Simulation summary

According to r²SCAN + T-matrix and Boltzmann transport, As substituting for Si (As$_\text{Si}$) in 4H-SiC (4H polytype, quasi-cubic (k) Si site, charge +1, no free-carrier scattering, 1e20 defects/cm³, averaged over directions) (remark: this method missed its lab check on dopants that give free carriers) has a lattice thermal conductivity κ$_L$ at room temperature in the mass-only approximation for defect scattering of 226 W/mK.